DFT results

Cd substituting for Ag (CdAg) in Ca2Pd2Ag in C2/m, no. 12 (1 of 6 replaced) was studied in PBEsol (remark: doubtful: it relaxed to a cell whose proportions differ from the given one's by over 8%), where its ΔE_sub equals -0.33 eV. Within r2SCAN, In substituting for Nb (InNb) in C15 NbCr2 in Fd-3m, no. 227 (1 of 8 replaced) is found to have a D(E) averaged from about 0.4 eV below to about 0.4 eV above EF of 0.830 states/eV per atom. Se substituting for Sn (SeSn) in chalcopyrite ZnSnP2 in I-42d, no. 122 (1 of 10 replaced) was studied in OFR2, where its calculated largest energy gap near the Fermi level equals 0.872 eV and its calculated energy gap between occupied and unoccupied states equals 0.872 eV. Measurements on undoped ZnSnP2 (I-42d) find a band gap of 1.45 eV (298 K). The neutral Au self-interstitial (Au_i) in Ni6AuAg3In2 in P3m1, no. 156 (36 atoms per supercell) was studied in LDA, where its D(E) averaged from about 0.4 eV below to about 0.4 eV above EF equals 1.028 states/eV per atom. Within r2SCAN, the (100) BaPtGa surface in P4/nmm, no. 129 (d_slab = 4.6 Å) (remark: doubtful) is found to have a D(E) averaged from about 0.2 eV below to about 0.2 eV above EF of 0.625 states/eV per atom. the (100) MgYSn2 surface in I4/mmm, no. 139 (d_slab = 9.0 Å) was studied in r2SCAN (remark: doubtful), where its D(E) averaged from about 0.2 eV below to about 0.2 eV above EF equals 0.660 states/eV per atom. A (10-10) film of Ti3Ni3GeSi2 (about 10 Å thick (on the ordered crystal's own axes)) was studied in vdW-DF3-opt1, where its D(E) averaged from about 0.2 eV below to about 0.2 eV above EF equals 0.759 states/eV per atom. Within r2SCAN, the (11-20) Rh2Co5 surface in R-3m, no. 166 (d_slab = 5.1 Å) is found to have a D(E) averaged from about 0.2 eV below to about 0.2 eV above EF of 0.834 states/eV per atom, a spin polarisation near the Fermi level of -60.23 % and a largest on-site spin moment of 2.120 μ_B. A neutral vacant Au site (VAu) in AuCu3 in Pmmm, no. 47 (Au-rich environment, 32 atoms per supercell) was studied in vdW-DF-C09 (remark: doubtful: it includes the strain energy of another functional's geometry), where its formation energy E_f equals 1.75 eV. The (001) surface of BiGaO3 in Pcca (5.0 Å film) was studied in r2SCAN, where its E_surf equals 0.99 J m-2. ordered Ga0.75Al0.25P0.5As0.5 in Cmm2, no. 35 was studied in r2SCAN, where its lattice constant a equals 7.864 Å, its unit-cell parameter b equals 7.866 Å and its unit-cell parameter c equals 5.566 Å. Within HSE06, the (100) Cs5AuBr4 surface in I4/mmm, no. 139 (d_slab = 10.2 Å) is found to have a calculated Eg (direct) of 3.335 eV. Within LDA, a neutral vacant Ge site (VGe) (site 3 of 12) in ordered Ge0.75Si0.25 in Pm, no. 6 (Si-rich environment, 64 atoms per supercell) (remark: doubtful: it includes the strain energy of another functional's geometry) is found to have a formation energy E_f of 2.89 eV. Within PET-OMat-S (machine-learned potential), Ta2MoN3 in P-6m2, no. 187 is found to have an arithmetic mean of the Voigt and Reuss shear moduli of 194.8 GPa, an aggregate Young's modulus Y (VRH) of 492.4 GPa, an elastic stiffness constant C11 of 610.0 GPa, an elastic stiffness constant C12 of 201.2 GPa, an elastic stiffness constant C13 of 203.0 GPa and an elastic stiffness constant C33 of 705.5 GPa. Within HSE06, a neutral Sr vacancy (site 1 of 2) in BaSr3S4 in P4/mmm (32-atom cell) is found to have a calculated largest energy gap near the Fermi level of 3.004 eV, a calculated energy gap between occupied and unoccupied states of 0.000 eV, a net spin magnetic moment per cell of 2 μ_B and a largest on-site spin moment of 0.283 μ_B. The (110) surface of Zr3Mn2Zn in P4/mmm (4.5 Å film) was studied in PBEsol+DMFT, where its long-time d-shell moment in the paramagnet (maximum over sites) equals 1.392 μ_B, its largest instantaneous d-electron local moment equals 2.401 μ_B and its quasiparticle mass enhancement 1/Z equals 1.994.